DFT results

Compound & Space group & System & Functional & Mean distance to the nearest neighbour [Å] & Mean distance from the Ir site to its 6 nearest neighbours [Å] \\
\hline
MnIrO4 & P2_1, monoclinic & lattice fixed to that of MnCoO4 & rVV10 & 1.925 & 2.021 \\